Calculated properties

DSH predicts that C4H5N3O5 (P-1) has a calculated band gap of 5.56 eV.
HSE06 hybrid DFT predicts that VMoRh10 (Imm2) has a calculated band gap of 0.00 eV.
HSE06 hybrid DFT gives In$_5$AlP$_3$Sb$_3$ (Amm2) (+1.6% uniaxial strain along [010]) a calculated band gap of 0.00 eV.
r2SCAN meta-GGA gives Rb$_2$TiWN$_4$ (I$\bar{4}$) (+2% biaxial strain in the (001) plane, other dimensions held) a calculated band gap of 1.96 eV.
RS-DDH gives SeOH$_2$ (Pca2$_1$) (at 3 GPa) a calculated band gap of 3.58 eV.
TASK gives Hg3Mg3SSe5 (P3m1) a calculated band gap of 0.97 eV.
HSE06 hybrid DFT gives rock-salt YAs (Fm-3m) a calculated band gap of 0.00 eV.
MGGAC predicts that BaF$_2$ (barium difluoride) (P4/nmm) (-1.5% uniaxial strain along [110]) has a calculated band gap of 7.33 eV. Experimentally, unstrained BaF2 (cubic fluorite, Fm-3m) has a band gap of 11.0 eV.